Calculated properties

Task: estimate the transition-state theory on PBEsol with r2SCAN+rVV10's prefactor result for Cu on Ru(0001)-supported pseudomorphic bilayer Pd (one adatom) (remark: not checked against measurements; the added element's arrangement is assumed).
Answer: hopping rate per path in the easiest direction at 25 °C 2.7e+10 s⁻¹ and hopping rate per path in the easiest direction at 100 °C 6.6e+10 s⁻¹

Task: estimate the ωB97M-V//ωB97X-D3(BJ) result for the gas-phase dissociative electron attachment e⁻ + Hf(NH2)3(NMe2) → Hf(NH2)3⁻ + NMe2 (remark: not checked against measurements).
Answer: thermochemical threshold Eth(0 K) 3.87 eV

Task: estimate the scalar-relativistic LDA result for a free pair of neutral oxygen and cobalt atoms (lowest state found, referenced to the free atoms) (remark: not checked against measurements).
Answer: interatomic potential at 0.125 Å 10440.6 eV, interatomic potential at 0.15 Å 7550.4 eV, interatomic potential at 0.2 Å 4278.5 eV, interatomic potential at 0.25 Å 2641.4 eV, interatomic potential at 0.3 Å 1750.7 eV and interatomic potential at 0.35 Å 1219.1 eV

Q: What does LAK on r2SCAN geometries give for a Ga atom (bonded to 4 O; 2.94 Å from the defect) at interstitial H (charge -1; as a hydroxyl; nearest metals Zn at 2.3 Å, Ga at 2.5 Å, Zn at 2.8 Å, Ga at 2.9 Å and Ga at 3.2 Å) in InGaZnO4 with an amorphous structure (remark: such values missed their lab check; a learned potential made the glass; it may ionize in a larger cell; metals trap two of the electrons, and in HSE06 such forms are almost never as stable as charge +1; includes a lasting rearrangement of the glass)?
A: The nuclear quadrupole coupling constant C_Q of ⁷¹Ga is -13.5 MHz.